First-principles data

Compound  Symmetry  Case  Method  Remark  Result
W2TiSiC4  P3m1  Ge atom occupying a C lattice site (next to 4 W), 1 in every 16 substituted  SG4  doubtful: it includes the strain energy of another functional's geometry  substitution energy 1.7 eV
Al2B5N7  Cm  neutral vacancy on the N sublattice (site 4 of 4), cell size N_atoms = 42  optB88-vdW  -  computed widest gap near the Fermi level 1.951 eV; computed gap between filled and empty levels 0.000 eV
Ta10Nb  C2/m  (001) surface, 21.3 Å film  HSE  -  computed band gap 0.0 eV
yttrium lutetium copper oxide (YLuCu4O8)  I-4  -  r²SCAN  -  density 7.154 g/cm³; mean distance to the nearest neighbour 1.944 Å; lattice constant a 5.607 Å; lattice constant c 9.540 Å; mean distance from Y to its 8 nearest neighbours 2.372 Å; mean distance from Lu to its 8 nearest neighbours 2.338 Å
cesium copper arsenide (Cs5CuAs2)  R-3m  -  PET-OMat-S+D3(BJ) (machine-learned potential)  -  formation energy -0.3 eV/atom
Rh4NiZn intermetallic  C2/m  (010)-oriented surface, 11.8-Å-thick slab  r2SCAN+rVV10  -  work function 4.3 eV
La3Pt4  R-3  Ca substituting for La, 1 in 12  r²SCAN  -  lattice constant a 13.91 Å; lattice constant c 5.813 Å; mean distance from the doped site to its 10 nearest neighbours 3.174 Å; change in volume per atom -0.820 %
yttrium scandium aluminum nitride (Y2Sc2AlN5)  C2/m  (100)-oriented surface, 14.1-Å-thick slab  PET-OMAD-S (machine-learned potential)  -  surface energy 2.7 J/m2
strontium magnesium phosphide (SrMg2P2)  P-3m1  (11-20)-oriented surface, 6.4-Å-thick slab  HSE  -  computed band gap 1.6 eV
Ca4Mg3 intermetallic  R-3  neutral Ca self-interstitial, in the calcium-rich limit, using a cell of 28 atoms  LDA  doubtful: it includes the strain energy of another functional's geometry  formation energy 0.9 eV
sodium indium sulfide (Na5InS4)  P21/m  neutral vacancy on the S sublattice (site 2 of 3), 40-atom supercell, referenced to the pure elements  r²SCAN  -  formation energy 2.9 eV
nickel tin antimonide (NiSnSb)  Pmn21  -  GGA-PBEsol  -  computed band gap 0.0 eV
ordered In0.375Ga0.625Se  P3m1  Sn atom occupying a Ga lattice site (site 4 of 5), 1 in every 15 substituted  HSE06+D3(BJ)  -  computed gap between filled and empty levels 0.000 eV; largest spin moment on one atom 0.173 μB
CdGa2GeO6  C2/c  (001) surface, 10.5 Å film  GGA-PBEsol  -  electron affinity 5.5 eV
Zn4P6N12Se  I-43m  neutral N vacancy, 46-atom cell  LDA  -  net spin moment of the cell 1 μB; largest spin moment on one atom 0.333 μB
SnGe2SiO8  P2/m  neutral Si vacancy, 48-atom cell, from the pure elements  SevenNet-l3i5 (machine-learned potential)  -  formation energy 13.4 eV
ordered Sn0.25Si0.75  Cm  neutral Cu at an interstitial site, in the tin-rich limit, using a cell of 40 atoms  r²SCAN  doubtful  formation energy 1.3 eV
wakefieldite (YVO4)  -  As atom occupying a vanadium lattice site, 1 in every 8 substituted  r²SCAN  -  substitution energy 4.0 eV
Ga2SeS  P2/m  sheet, 1 layer  LDA  -  electron effective mass 0.19 m_e
WPt4 intermetallic  C2/m  Cu atom occupying a Pt lattice site, 1 in every 24 substituted  HSE  -  density of states within about 0.4 eV of the Fermi level 0.536 states/eV per atom
lanthanum scandium bismuth antimonide (La2Sc2BiSb)  I4mm  -  GGA-PBEsol  -  bulk modulus 65 GPa
B20 NiSi  -  Be atom occupying a Si lattice site, Be doping level: 12.5%  HSE  -  density of states within about 0.4 eV of the Fermi level 0.171 states/eV per atom
ordered LaIn0.2Al0.8  P4/mmm  Pb atom occupying an Al lattice site (site 2 of 2), 1 in every 16 substituted  r²SCAN  -  substitution energy -0.5 eV
V6W5Mo intermetallic  C2/m  Nb atom occupying a W lattice site (site 2 of 3), 1 in every 10 substituted  r2SCAN+SOC  -  density of states within about 0.4 eV of the Fermi level 0.954 states/eV per atom
titanium cobalt nickel silicide (Ti2CoNi2Si4)  P3m1  -  OFR2  -  density of states within about 0.2 eV of the Fermi level 0.301 states/eV per atom
Mo8Cr intermetallic  I4/mmm  -  GGA-PBEsol  -  lowest optical phonon at the zone centre (negative if imaginary) 145.8 cm⁻¹
ordered Al2Se1.5S1.5  Cm  -  HSE06+D3(BJ)  -  formation energy -1.1 eV/atom
copper zirconium tin sulfide (Cu4ZrSnS6)  Cm  -  r²SCAN  doubtful: the gap is so narrow that the bands may be inverted  electron effective mass 0.29 m_e
In7SnAs5Sb  P1  dopants close together  r²SCAN  -  lattice constant a 8.883 Å; lattice constant b 10.03 Å; lattice constant c 11.55 Å; shortest distance between the two Sn atoms 3.503 Å
Cd2Zn3S2Te3(11-20)  R3m  8.4-Å-thick slab  vdW-DF-cx  -  computed band gap 1.7 eV
W6Ag intermetallic  C2/m  -  r²SCAN  -  formation energy 0.4 eV/atom
tin zinc oxide (Sn3ZnO4)  Amm2  Ga atom occupying a Zn lattice site (site 1 of 2), 1 in every 4 substituted  TM  doubtful: it includes the strain energy of another functional's geometry  substitution energy -0.1 eV